V2O3 (space group P-1)
functional: r2SCAN+U
conduction-band effective mass at 6° to the b direction: 36 m0

FrYSe$_{4}$ (space group P4/nbm)
functional: r2SCAN+rVV10
in-plane (ab) electron effective mass: 0.36 m0
m$_{e}$* along c: 2.3 m0

CsAsSe$_{2}$ (space group Pbca)
functional: r2SCAN+rVV10
electron effective mass along a: 0.56 m0
electron effective mass along b: 0.67 m0
m$_{e}$* along c: 17 m0

C$_{12}$H$_{10}$Cl$_{2}$N$_{2}$O$_{2}$ (space group P-1)
functional: r2SCAN+rVV10
conduction-band effective mass at 5° to the b direction: 3.7 m0
electron mass 17° off the [1−11] direction: 31 m0

Ca$_{5}$Cr$_{3}$O$_{12}$Cl (space group P6$_{3}$)
functional: r2SCAN+U
in-plane (ab) electron effective mass: 48 m0
m$_{e}$* along c: 7.4 m0

FeSeS (space group Pmn2$_{1}$)
functional: r²SCAN
m$_{e}$* along c: 1.4 m0
electron effective mass along a: 1.7 m0
electron effective mass along b: 1.7 m0

Sr$_{16}$Cu$_{8}$O$_{23}$ (space group P-1)
functional: r²SCAN
electron mass 24° off the [111] direction: 9.9 m0
electron mass 15° off the [1−1−1] direction: 23 m0

K$_{3}$I$_{2}$Br (space group P-3m1)
functional: r2SCAN+rVV10
in-plane (ab) electron effective mass: 0.38 m0
m$_{e}$* along c: 0.36 m0